Calculated properties

When orthorhombic MgRuO4 (space group Pnc2, no. 30) is calculated with SCAN (remark: doubtful: it includes the strain energy of another functional's geometry), the ΔE_f is -1.6 eV/atom.